Computed values

gaseous In(NMe2), name: (dimethylamido)indium by binary-encounter-Bethe (BEB) theory on Hartree-Fock orbitals with an ωB97M-V threshold (remark: this method missed its lab check) → maximum total electron-impact ionization cross section 12.9 Å²